Calculated properties

We ran LDA on a 2D slab of ReSTe (keeping the WSTe lattice) and found that its electronic DOS in a window of about ±0.2 eV centered on the Fermi energy is 1.001 states/eV per atom.
When Mn₆InSn (P6̄m2) is calculated with SCAN (remark: not the ground state), the electronic DOS in a window of about ±0.2 eV centered on the Fermi energy is 0.787 states/eV per atom, the spin polarisation near the Fermi level is -45.50 % and the maximum local spin moment is 3.162 Bohr magnetons.
We ran GGA-PBEsol on hcp Ca (initial structure: hcp) and found that its electronic DOS in a window of about ±0.2 eV centered on the Fermi energy is 1.182 states/eV per atom, its Drude ħω_p (rms average over x, y and z) is 3.220 eV, its in-plane Drude plasma frequency is 2.895 eV, its bare c-axis plasma frequency ω_p,c is 3.789 eV, its orientation-averaged ρλ product is 21.62 10⁻¹⁶ Ω m² and its resistivity–mean free path product in the basal plane is 26.43 10⁻¹⁶ Ω m².
We ran GGA-PBE on LiAuB2Si2 (P-3m1) and found that its electronic DOS in a window of about ±0.2 eV centered on the Fermi energy is 0.157 states/eV per atom.